At the LDA level, Mn2Ag2AlS6 [C2/m] shows a computed band gap of 0.00 eV.

According to rVV10, YGaI [P-3m1] has a volume of 29.3 Å³ per atom.